Simulation summary

LDA gives perovskite SrTiO3 with 1 Ba for Sr in 4 formula units ((111) film clamped to the lattice of SrRuO3, space group Pm, pseudocubic axes a ≤ b ≤ c) (remark: not checked against measurements; functionals disagree on how polar it is; for one orientation of the dopants; the cell is polar, so this may be a frozen ferroelectric's response; its symmetry isn't settled; omits the quantum motion that keeps real SrTiO3 non-polar; includes local shifts around the defects) an ionic polarisation (point-charge model, formal valences) of 6.9 μC/cm². r²SCAN-D4//PBE0-D3(BJ) gives the gas-phase reaction Mo2O4Cl4 → 2 MoO2Cl2 (remark: not checked against measurements) a ΔH_d at 298 K (dissociation) of 25.0 kJ/mol. r²SCAN-D4//PBE0-D3(BJ) gives the gas-phase reaction SiMe2(OMe)2 → SiHMe2(OMe) + HCHO (remark: not checked against measurements) an enthalpy change of the reaction at 298 K of 210.1 kJ/mol. ωB97M-V//ωB97X-D3(BJ) predicts that gaseous B(SiH3)2 (name: bis(silyl)boron) has a ΔE for cation relaxation from the neutral equilibrium structure of -0.30 eV and an energy change of the anion on relaxation from the neutral geometry of -0.34 eV.